Calculated properties

With DFT (r2SCAN), we obtain for the (100) facet of CaZn3Ge2 (calcium zinc germanide) (C2/m) (t_film = 21.5 Å) a density of states within about 0.2 eV of the Fermi level of 0.240 states/eV per atom.

With r2SCAN+rVV10, we obtain for the Sc-Ni-Cu-Ga compound Sc4NiCu2Ga (R-3m) a density of states within about 0.2 eV of the Fermi level of 0.660 states/eV per atom.

Calculations on a (110) film of Mg2Sc3Ni2 (about 11 Å thick (on the ordered crystal's own axes)) with HSEsol yield a net magnetic moment of 0.12 μB per atom.

With DFT-PBEsol, we obtain for a hydrogen-on-oxygen substitution (H_O) (site 5 of 5) in B-type yttrium oxide (sublattice concentration 1/18) a substitution energy of 5.89 eV.

Calculations on a chlorine-on-germanium substitution (Cl_Ge) in Ge2As2Te5 (P-3m1) (sublattice concentration 1/8) with rev-vdW-DF2 yield a substitution energy of 0.04 eV.

Calculations on the (100) facet of Ga2SbS4 (I4/m) (t_film = 14.4 Å) with SCAN yield a work function of 5.73 eV.

Calculations on CaZrTeO6 (P312) with hybrid DFT (HSE06) yield a theoretical widest gap near the Fermi level of 4.676 eV and a theoretical gap between filled and empty levels of 4.676 eV.

Calculations on the (001) surface of CaPtSi (P213) (9.5 Å film) with DFT (r2SCAN) yield a surface energy of 1.38 J/m².

Calculations on L12 CrNi3 (Pm-3m) with AM05 yield a density of states within about 0.4 eV of the Fermi level of 1.292 states/eV per atom, a spin polarisation near the Fermi level of 65.49 % and a largest spin moment on one atom of 2.142 μB.

Calculations on La8P4S3 (C2/m) with PET-OMat-S (machine-learned potential) yield a bulk modulus of 64 GPa.

Calculations on the Sc-Mo compound Sc3Mo4 (I4/mmm) with DFT (r2SCAN) yield a volume of 18.7 Å³ per atom.

With PBEsol+SOC, we obtain for YNpSb2 (yttrium neptunium antimonide) (P4/mmm) a density of states within about 0.2 eV of the Fermi level of 1.698 states/eV per atom, a largest spin moment on one atom of 3.323 μB and a largest orbital moment on one atom, in size of 4.177 μB.

With PET-OMAD-S (machine-learned potential), we obtain for the neutral rhodium self-interstitial (Rh_i) in YRhBC (P4/nmm) (relative to the pure elements, supercell of 32 atoms) a formation energy of 2.73 eV.

Calculations on the Ca-Ag-Ga compound CaAg2Ga2 (P4/nmm) with DFT-PBEsol yield a lowest optical phonon at the zone centre (negative if imaginary) of 46.92 cm⁻¹.

Calculations on the (110) surface of ScZrRuCo (F-43m) (11.2 Å film) with DFT (LDA) yield a density of states within about 0.2 eV of the Fermi level of 0.785 states/eV per atom.

Calculations on a neutral S-on-Se antisite (site 8 of 9) in Ti2Sn3SSe9 (P1) (30-atom cell, from the pure elements) with MS-PBEl (remark: doubtful: it includes the strain energy of another functional's geometry) yield a formation energy of -0.17 eV.

Calculations on a two-dimensional crystal of NiC4N2H8O4 (C2/m) (1-layer) with optPBE-vdW yield a net magnetic moment of 0.11 μB per atom.

With r2SCAN+rVV10, we obtain for the (110) surface of ScCo (Pm-3m) (8.7 Å film) a largest spin moment on one atom of 1.393 μB.

Calculations on neutral copper at an interstitial site (Cu_i) in Ba2ZrTiO6 (barium zirconium titanium oxide) (Fm-3m) (relative to the pure elements, supercell of 30 atoms) with DFT (r2SCAN) yield a formation energy of 4.78 eV.

Calculations on CoPt2Cu (P4/mmm) with hybrid DFT (HSE06) yield a net magnetic moment of 0.68 μB per atom.

With hybrid DFT (HSE06), we obtain for the Nb-Cr compound Nb4Cr3 (P6/mmm) a formation energy of 0.51 eV per atom.

Calculations on a tin-on-lead substitution (Sn_Pb) in SrPb2Te3 (strontium lead telluride) (C2/m) (sublattice concentration 1/10) with r2SCAN+rVV10 yield a substitution energy of 0.52 eV.

Calculations on a neutral In vacancy (site 4 of 6) in In6P2As3Sb (P3m1) (36-atom cell, from the pure elements) with DFT (r2SCAN) yield a formation energy of 0.18 eV.

With DFT-PBEsol, we obtain for a neutral silver antisite on the palladium site (Ag_Pd) in La-Pd-Ag compound La3Pd2Ag (R-3c) (relative to the pure elements, supercell of 24 atoms) a formation energy of 1.23 eV.